According to LDA, antipolar orthorhombic (Pbca) Hf₀.₅Zr₀.₅O₂ doped with 6.25 cat.% Ce (film constrained in plane to the (111) net of the polar phase, biaxially strained by -1%, own lowest-energy orientation, alloy modeled by one Hf₁₅Zr₁₅Ce₂O₆₄ SQS) (remark: not checked against measurements) has a calculated band gap (counting any defect levels) of 2.37 eV.
According to HSE06, polar orthorhombic (Pca21) ZrO2 with Lu on 18.8% of the cation sites and compensating vacancies on 4.69% of the O sites (stress-free, one quasi-random Zr26Lu6O61 cell) (remark: not checked against measurements; the polar phase is strongly distorted) has a calculated band gap (counting any defect levels) of 5.20 eV.